Calculated properties

I41/a CaMoO4(101) on Fddd SrN6(113) by r²SCAN+rVV10 with HSE06 band edges → valence band step from SrN₆ to CaMoO₄ -1.05 eV, conduction band step from SrN₆ to CaMoO₄ -1.15 eV
film of CaTiO₃(100) [Pnma] on Cu₃VS₄(110) [P4̄3m] by r²SCAN+rVV10 with HSE06 band edges → valence band step from Cu₃VS₄ to CaTiO₃ -2.35 eV, conduction band step from Cu₃VS₄ to CaTiO₃ -0.423 eV
film of RuP₂(010) [Pnnm] on YPO₄(110) [I4₁/amd] by r²SCAN+rVV10 with HSE06 band edges → valence band step from YPO₄ to RuP₂ 2.78 eV, conduction band step from YPO₄ to RuP₂ -4.05 eV
film of Ag₂ZnSnS₄(103) [I4̄2m] on MgB₉N(011̄5) [R3̄m] by r²SCAN+rVV10 with HSE06 band edges → valence band step from MgB₉N to Ag₂ZnSnS₄ 0.354 eV, conduction band step from MgB₉N to Ag₂ZnSnS₄ -0.675 eV
film of GdScO₃(110) [Pnma] on Sr₃V₂O₈(0001) [R3̄m] by r²SCAN+rVV10 with HSE06 band edges (remark: 4f levels left out) → valence band step from Sr₃V₂O₈ to GdScO₃ 1.45 eV, conduction band step from Sr₃V₂O₈ to GdScO₃ 2.50 eV
film of BN(0001) [P6₃/mmc] on Bi₂TeO₆(111) [Cmce] by r²SCAN+rVV10 with HSE06 band edges → valence band step from Bi₂TeO₆ to BN 1.26 eV, conduction band step from Bi₂TeO₆ to BN 3.81 eV
film of Si₂N₂O(110) [Cmc2₁] on HfO₂(100) [P4₂/nmc], lattice match 2 by r²SCAN+rVV10 with HSE06 band edges → valence band step from HfO₂ to Si₂N₂O 0.954 eV, conduction band step from HfO₂ to Si₂N₂O 1.30 eV
film of Rb₂PbCl₆(110) [Fm3̄m] on GeS(001) [Pnma] by r²SCAN+rVV10 with HSE06 band edges → valence band step from GeS to Rb₂PbCl₆ -2.16 eV, conduction band step from GeS to Rb₂PbCl₆ -1.57 eV
film of Cs₂GeF₆(110) [Fm3̄m] on YF₃(010) [Pnma] by r²SCAN+rVV10 with HSE06 band edges → valence band step from YF₃ to Cs₂GeF₆ -0.646 eV, conduction band step from YF₃ to Cs₂GeF₆ -2.17 eV
film of Na₄OI₂(001) [I4/mmm] on InP(110) [F4̄3m] by r²SCAN+rVV10 with HSE06 band edges → valence band step from InP to Na₄OI₂ -0.234 eV, conduction band step from InP to Na₄OI₂ 2.11 eV
film of Nb₂O₅(100) [C2/c] on MgTi₂O₅(001) [Cmcm] by r²SCAN+rVV10 with HSE06 band edges → valence band step from MgTi₂O₅ to Nb₂O₅ -0.240 eV, conduction band step from MgTi₂O₅ to Nb₂O₅ -0.583 eV
film of Ba₃In₂O₆(001) [I4/mmm] on BaTiO₃(110) [P4mm] by r²SCAN+rVV10 with HSE06 band edges → valence band step from BaTiO₃ to Ba₃In₂O₆ 1.11 eV, conduction band step from BaTiO₃ to Ba₃In₂O₆ -0.0539 eV
film of InBr(010) [Cmcm] on BaSnO₃(100) [Pm3̄m] by r²SCAN+rVV10 with HSE06 band edges → valence band step from BaSnO₃ to InBr 2.18 eV, conduction band step from BaSnO₃ to InBr 0.902 eV
film of LiH(100) [Fm3̄m] on TiO₂(100) [P4₂/mnm], lattice match 3 by r²SCAN+rVV10 with HSE06 band edges → valence band step from TiO₂ to LiH 1.67 eV, conduction band step from TiO₂ to LiH 2.25 eV
film of InTaO₄(111̄) [P2/c] on Ba₂TiO₄(001) [P2₁/c], lattice match 2 by r²SCAN+rVV10 with HSE06 band edges → valence band step from Ba₂TiO₄ to InTaO₄ -0.841 eV, conduction band step from Ba₂TiO₄ to InTaO₄ -1.25 eV
film of BaTe(100) [Fm3̄m] on Ba₂OTe(001) [P4/nmm] by r²SCAN+rVV10 with HSE06 band edges → valence band step from Ba₂OTe to BaTe 0.318 eV, conduction band step from Ba₂OTe to BaTe -0.0541 eV
film of CuInSe₂(110) [I4̄2d] on As₂Te₃(201) [C2/m] by r²SCAN+rVV10 with HSE06 band edges → valence band step from As₂Te₃ to CuInSe₂ 0.0676 eV, conduction band step from As₂Te₃ to CuInSe₂ 0.144 eV
film of AgSbF₆(100) [Ia3̄] on SiC(100) [F4̄3m] by r²SCAN+rVV10 with HSE06 band edges → valence band step from SiC to AgSbF₆ -2.62 eV, conduction band step from SiC to AgSbF₆ -1.51 eV
R-3c RhF3(01-12) on Pnna SnWO4(010) by r²SCAN+rVV10 with HSE06 band edges → valence band step from SnWO₄ to RhF₃ -0.666 eV, conduction band step from SnWO₄ to RhF₃ 0.759 eV
film of InSe(0001) [P6̄m2] on CaMg₂N₂(0001) [P3̄m1] by r²SCAN+rVV10 with HSE06 band edges → valence band step from CaMg₂N₂ to InSe -0.785 eV, conduction band step from CaMg₂N₂ to InSe -2.99 eV
film of CdAs₂(100) [I4₁22] on ScAlN₂(010) [Pmc2₁] [wurtzite (10-10)], lattice match 2 by r²SCAN+rVV10 with HSE06 band edges → valence band step from ScAlN₂ to CdAs₂ 1.33 eV, conduction band step from ScAlN₂ to CdAs₂ -1.97 eV
film of MoTe₂(0001) [P6₃/mmc] on Cs₂PbCl₆(111) [Fm3̄m] by r²SCAN+rVV10 with HSE06 band edges → valence band step from Cs₂PbCl₆ to MoTe₂ 1.73 eV, conduction band step from Cs₂PbCl₆ to MoTe₂ 0.518 eV
film of Cs₂HgO₂(001) [I4/mmm] on GaO₂H(100) [Pnma] by r²SCAN+rVV10 with HSE06 band edges → valence band step from GaO₂H to Cs₂HgO₂ 4.32 eV, conduction band step from GaO₂H to Cs₂HgO₂ 2.20 eV
film of Sr₃P₂O₈(0001) [R3̄m] on Al₂O₃(011̄2) [R3̄c], lattice match 2 by r²SCAN+rVV10 with HSE06 band edges → valence band step from Al₂O₃ to Sr₃P₂O₈ -0.714 eV, conduction band step from Al₂O₃ to Sr₃P₂O₈ -1.38 eV